Calculated properties

| Crystal | System | Theory | Remark | Result |
|---|---|---|---|---|
| the aqueous cleavage of the Si-O bond of Si(OH)-O at a corner of the prism Si6O9, on the edge between its two triangles, whose other corners bear H (a cluster model of SiO2) by F⁻ | 3 further explicit waters, etchant at 1 mol/L, associative path | LC-ωPBE-D3(BJ)/SMD//B3LYP-D4 | this method missed its lab check | activation free energy at 25 °C (largest rise from the reactants or any earlier minimum) 71.7 kJ mol⁻¹; log10 of the per-bond transition state theory rate in s⁻¹ at 25 °C in 1 M etchant 0.2 |
| SiO2 on Si0.75Ge0.25(001) pseudomorphic to Si | O atom (bonded to 2 Si at 1.61 Å with an angle of 157°; 3.5 Å from the defect's centre; 2.2 Å into the amorphous SiO2 from the interface) at a Si dangling bond (backed by three Si) with As in place of the Si (charge 0; 0.6 Å into the Si0.75Ge0.25 from the interface) in a stack | PBEsol ΔSCF on HSE06 geometries | atoms' shifts narrowly missed their lab check; one small model of the interface; the alloy is an ordered stand-in | XPS binding-energy shift of O 1s from the same atom's defect-free value -0.04 eV; initial-state term of ΔEB(O 1s) relative to the same atom in the defect-free model -0.03 eV; contribution of final-state screening to the oxygen 1s XPS shift compared with the same atom without the defect -0.01 eV |